DFT-PBE predicts that FeNi₂ (Fmmm) has a density of states within about 0.4 eV of the Fermi energy of 1.002 states/eV per atom, a spin polarisation in the vicinity of the Fermi level of -51.55 % and a maximum local spin moment of 2.655 μ_B.

DFT-PBEsol gives Mn3IrN (P-4m2) (-2.4% uniaxial strain along [100]) a density of states within about 0.4 eV of the Fermi energy of 0.604 states/eV per atom and a maximum local spin moment of 2.918 μ_B.